First-principles data

SnGe5S2Te4 [Cm, No. 8] (-1% [100] uniaxial strain) was studied in PET-MAD-S 1.6 (machine-learned potential), where its volume equals 26.7 A^3/atom.
Within DFT-PBEsol, LuZrRu2 [Fm-3m] is found to have a density of states within about 0.4 eV of the Fermi energy of 0.514 states/eV per atom, an arithmetic mean of the Voigt and Reuss shear moduli of 77.41 GPa, an E_Hill of 202.1 GPa, a highest zone-center phonon frequency of the computed cell of 181.1 cm-1, a mixing energy relative to LuRu and ZrRu in the Pm-3m structure of -36.61 meV per atom and a Poisson's ratio (Voigt–Reuss–Hill average) of 0.305.
Within r2SCAN+D3(BJ), ordered Rb0.8K0.2H [R-3m, No. 166] (-2% isotropic strain within the (0001) plane) is found to have an ε∞ (isotropic average) of 2.656, a direction-averaged n(0) of 1.630 and an extraordinary minus ordinary refractive index of 0.003.
Sc2SSe2 [C2/m, No. 12] was studied in DD-RSH-CAM, where its calculated band gap equals 1.74 eV.